DFT results

[r2SCAN] Ti-Mo-Ni-Al compound TiMoNiAl [F4̄3m]: average volume per atom = 14.0 Å3/atom
[r2SCAN] NaLi₃Be₂TeS₃ [Cm]: average volume per atom = 18.5 Å3/atom
[r2SCAN+SOC] Ba-Zr-Pt compound BaZrPt [P4/nmm]: average volume per atom = 28.7 Å3/atom
[LDA] nickel aluminum silicide Ni₆AlSi [P4/mmm]: average volume per atom = 10.4 Å3/atom